Computed values

A loss peak (mostly the antisymmetric deformation of CH3 bonded to N; the higher in wavenumber of 2 such) in the infrared difference spectrum (after less before, reacting groups only, field normal to the surface, 20 cm-1 line width) of the step O-H* + O-Hf(C5H5)(NMe2)2* → (O)2Hf(C5H5)(NMe2)* + HNMe2 (earlier: HfCp(NMe2)3 binds at O-H and loses NMe2 as HNMe2) on a-SiO₂ (4.1 OH/nm²) (cell area 1.5 nm²) was studied in r²SCAN+rVV10 (remark: such values missed their lab check in r2SCAN+rVV10; one small patch, and a learned potential made the glass; the product may have lower forms), where its harmonic frequency ω equals 1478 cm-1.